Calculated properties

* a-InGaZnO (In:Ga:Zn = 3:2:1), Ga atom (bonded to 4 O; to 5 O without the defect; 2.28 Å from the defect) at an O vacancy holding one H (charge +1; as H on metal; the missing O was bonded to 2 In and 2 Ga; nearest metals In at 2.0 Å, Ga at 2.3 Å, In at 2.3 Å, Ga at 2.4 Å and In at 2.9 Å): LAK on r2SCAN geometries (remark: such values missed their lab check; a learned potential made the glass) NQCC C_Q for Ga-71 -17.0 MHz
* gas-phase ion-pair dissociation e⁻ + MnO$_3$Cl → MnO$_2$Cl⁺ + O⁻ + e⁻: B2GP-PLYP-D3(BJ)//ωB97X-D3(BJ) (remark: not checked against measurements; the double hybrid and the other functionals disagree) 0 K thermochemical threshold energy 17.50 eV
* formation of cyclo[CCHCHCHCHCH]* and H* from C$_6$H$_6$* on the (211) surface of Ir: harmonic transition-state theory on optB88-vdW//rev-vdW-DF2 (remark: the same calculation in rev-vdW-DF2 missed its lab check on barriers) log10 k$_{fwd}$ (s⁻¹) at 200 °C 0.6, log10 k$_{fwd}$ (s⁻¹) at 300 °C 2.8, log10 k$_{fwd}$ (s⁻¹) at 400 °C 4.4, log10 of the reverse rate coefficient in s⁻¹ per surface site at 300 °C, for unit coverages of the reacting species 3.8, log10 of the reactive sticking coefficient at 300 °C 0.0
* α-cristobalite SiO$_2$(101) surface with 4.9 single silanol groups per nm², adsorbed product of the step O-AlMe(OiPr)* + H → O-Al(OiPr)(CH2)* + H2 (earlier: AlMe2(OiPr) monomer binds at O-H and loses Me as CH4), surface coverage 0.61 nm⁻²: r2SCAN on r2SCAN+rVV10 geometries (remark: the product may have lower forms) adsorbate-induced vacuum level shift relative to the adsorbate-free surface -0.16 eV
* dissociation of adsorbed CO into adsorbed C and O atoms on the Co/Si-terminated CoSi(100) surface: harmonic transition-state theory on r2SCAN+rVV10//rev-vdW-DF2 (remark: the same calculation in rev-vdW-DF2 missed its lab check on barriers; the surface itself rearranges; the energy of spin polarization is rev-vdW-DF2's; the slab's lower magnetic state isn't used) log10 of the reverse rate coefficient in s⁻¹ per surface site at 300 °C, for unit coverages of the reacting species 1.8
* GaEt3 adsorbed on Si0.5Ge0.5(100)-(2×1), with one Cl on each dimer atom, molecularly adsorbed at 0.82 per nm²: ωB97M-V//r2SCAN+rVV10 (remark: not checked against measurements; one random arrangement of the alloy; at best metastable, as a reacted form is lower in r2SCAN+rVV10) adsorption energy, negative when adsorption is favourable -0.62 eV
* the reaction cyclo[C(CHCH3)CHCHCHCHCH]* + O* → cyclo[C(CHCH2)CHCHCHCHCH]* + OH* on Ru(10-11): rev-vdW-DF2 C-H bond length in the transition state (breaking bond) 1.43 Å, transition-state H–O distance for the bond being formed 1.35 Å, abs(ν$_{imag}$) at the TS, rigid slab 1462 cm-1, net Bader charge of the adsorbate at the transition state -1.24 e, ZPVE correction to the forward barrier height -0.15 eV
* Aurivillius-phase SrBi2Ta2O9 (Cmc21), Nb on Bi's site: r²SCAN (remark: the spin is unsure) unpaired-spin count for q = +2 0.0, unpaired-spin count for q = +1 1
* InGaZnO$_4$ in the amorphous phase, Ga atom (neighbours O at 1.79, 1.89 and 1.96 Å; H at 1.61 Å; nearest metal Zn at 2.68 Å; 1.61 Å from the defect) at interstitial H (charge -1; as H on metal; nearest metals Ga at 1.6 Å, Zn at 1.7 Å, In at 2.9 Å, Zn at 3.0 Å and Zn at 3.5 Å): r²SCAN (remark: not checked against measurements; a learned potential made the glass; usually not the lowest form at this charge; includes a lasting rearrangement of the glass; without the cell's charged background, about 0.2 eV higher per unit of positive charge; with the core hole its sign may differ) ΔE$_B$(Ga 1s, initial state) with respect to the pristine-film Ga average 0.68 eV, initial-state chemical shift of the Ga 1s XPS binding energy from the same atom's defect-free value 0.61 eV
* rhombohedral AlF$_3$, Co$_{\mathrm{i}}$ center: HSE (remark: a lower state may be missing; this method missed its lab check on levels) FWHM at 300 K of the luminescence from hole capture by a centre of charge +1 0.81 eV
* perovskite BaTiO3 with 1 Y for Ti and 1 Ta for Ti in 8 formula units, lowest arrangement found, stress-free, space group Cm, pseudocubic axes a ≤ b ≤ c, single domain at 0 K and fixed strain: LDA (remark: the same calculation in r2SCAN+rVV10 missed its lab check; the cell is polar, so this may be a frozen ferroelectric's response) smallest principal component of the static permittivity tensor 26.2, principal static dielectric constant ε$_2$ (ε$_1$ ≤ ε$_2$ ≤ ε$_3$) 76.5, largest eigenvalue of the static dielectric tensor 93.6
* polar orthorhombic (Pca21) ZrO$_2$ with Ti on 6.25% of the cation sites, film orientation (001), biaxial strain -2%, one Zr$_{30}$Ti$_2$O$_{64}$ SQS, switching path: uniform, via Pbcm, oxygen through the cation planes: HSE06 on r2SCAN+rVV10 geometries (remark: not checked against measurements) energy barrier for polarization reversal 129.9 meV per formula unit
* SiF$_2$ adsorbed on Cl-terminated Si(100)-(2×1) with one Cl per dimer atom, molecularly adsorbed at 0.85 per nm²: r2SCAN+rVV10 (remark: at best metastable, as a reacted form is lower in r2SCAN+rVV10) surface distortion energy 0.00 eV, adsorbate deformation energy 0.00 eV, interaction energy between the deformed adsorbate and the deformed surface -0.21 eV, E$_c$^nl contribution to E$_{ads}$ -0.12 eV, ZPE change on adsorption 0.02 eV, top harmonic vibrational wavenumber of the adsorbate 848 cm-1
* gas-phase reaction Al(CH3CH(CH3)O)(CH3)2 + SiH3NHSiH3 → Al(CH3CH(CH3)O)(N(SiH3)2)(CH3) + CH4, second reactant: a molecular model of an imide bridge; surface modeled: silicon nitride: ωB97X-D3(BJ) first reactant's reacting Al–C bond length 1.95 Å, Mayer bond index for the Al-C bond that reacts in the first reactant 1.08, first reactant's Hirshfeld charge on aluminum 0.61 e, bond distance d(H–N) (reactant 2, reacting bond) 1.01 Å, Mayer bond order (MBO) of the reactive H–N bond in the second reactant 0.91
* the reactant complex of the gas-phase ligand exchange RuCp2 + AlCl3 → RuCpCl + AlCpCl2, singlet: ωB97X-D3(BJ) distance between the Al and C atoms that become bonded in the reaction 2.22 Å, MBO of the Al–C bond that forms in the reaction 0.54
* reaction [Ir(NH$_3$)$_3$(H$_2$O)$_3$]³⁺ + NH$_3$ ⇌ [Ir(NH$_3$)$_4$(H$_2$O)$_2$]³⁺ + H$_2$O in aqueous solution: ωB97M-V/SMD//B3LYP-D4 with no outer waters (remark: this method missed its lab check; the method's mean absolute error on like measurements is 8.1 log units) log10 of the stability constant at 25 °C 11.7, ΔG°_rxn(25 °C) -66.8 kJ/mol
* gas-phase reaction WF6 + Si(NH2)3 → WF5 + SiF(NH2)3, second reactant: a molecular model of a K centre, which is a threefold Si with an unpaired electron; surface modeled: silicon nitride: ωB97X-D3(BJ) (remark: the pair has a much lower bound form, so the molecule may stay on the site instead) Δ$_r$S(298 K, 1 bar) 32.6 J/(mol K), ZPE correction to ΔH$_{rxn}$ 1.7 kJ/mol
* gaseous MoCl4(NMe2), name: tetrachloro(dimethylamido)molybdenum: ωB97M-V//ωB97X-D3(BJ) Mo 4d AO contribution to the excess-electron MO (optimized anion) 68 %, Cl 3p AO contribution to the excess-electron MO (optimized anion) 28 %, rms radius of the added electron's orbital at the anion equilibrium geometry 1.7 Å
* gaseous AlF3(NHMe2), name: (dimethylamine)trifluoroaluminium: binary-encounter-Bethe (BEB) theory on Hartree-Fock orbitals with an ωB97M-V threshold (remark: not checked against measurements) total EI cross section (15 eV) 0.190 Å², total EI cross section (20 eV) 1.81 Å², total EI cross section (30 eV) 5.69 Å², total EI cross section (50 eV) 9.75 Å², total EI cross section (70 eV) 11.2 Å², total EI cross section (100 eV) 11.7 Å²
* amorphous In-Zn oxide (In:Zn = 1:3), In atom (bonded to 6 O; 3.92 Å from the defect) at an O vacancy (charge +2; the missing O was bonded to 1 In and 3 Zn; nearest metals Zn at 2.0 Å, Zn at 2.3 Å, In at 2.6 Å, Zn at 2.7 Å and Zn at 3.3 Å): LAK on r2SCAN geometries (remark: such values missed their lab check, which had only other elements; a learned potential made the glass) quadrupole coupling constant C_Q of ¹¹⁵In -123 MHz
* AlMo$_3$ (1 1 0) (#223), outer planes as cut: Mo2/Mo2/Mo2/Al2 at depths of 0.0/0.9/1.8/2.6 Å: r2SCAN+rVV10//rev-vdW-DF2 (remark: not checked against measurements) surface energy per unit area (at mid-range chemical potentials) 3.9 J m-2
* low-k organosilicate glass (SiCOH) with a 2:3 CH3:Si ratio (Si$_{27}$C$_{18}$O$_{45}$H$_{54}$ supercell), one CO molecule, most stable site in a single supercell, center 2.84 Å from the nearest unperturbed host atom, shortest guest–host distance d(O–H) = 2.72 Å, static: r2SCAN+rVV10 (remark: the glass is a bond-switching model) rigid-host harmonic ω$_{max}$ of the guest 2200 cm-1, 2nd highest harmonic frequency of the guest (host atoms fixed) 100 cm-1, ω$_{harm}$ of the guest (3rd highest mode, fixed host) 100 cm-1, 4th highest harmonic eigenfrequency of the guest with the glass immobilised 80 cm-1, 5th highest harmonic eigenfrequency of the guest with the glass immobilised 70 cm-1, 6th highest harmonic eigenfrequency of the guest with the glass immobilised 50 cm-1
* PbTe (1 1 0) (#225), 16.2 Å thick slab, relaxed (1×1) surface cell, cleaved between planes 2.31 Å apart, both surfaces terminated by Pb and Te: r²SCAN (remark: may be a surface state) depth of the highest filled level below the vacuum level (the lower of its 2 distinct values) 4.57 eV, depth of the highest filled level below the vacuum level (the higher of its 2 distinct values) 4.95 eV
* Mo(CO)6 on the bare NiAl(110) surface, adsorbed without dissociation, 1.08/nm²: r2SCAN+rVV10 (remark: at best metastable, as a reacted form is lower in r2SCAN+rVV10) closest bonding distance of adsorbate C to surface Al 2.31 Å, closest bonding distance of adsorbate O to surface Al 1.98 Å, closest bonding distance of adsorbate C to surface Ni 1.81 Å, largest Mo-C bond length change upon adsorption 0.165 Å, largest C-O bond length change upon adsorption 0.098 Å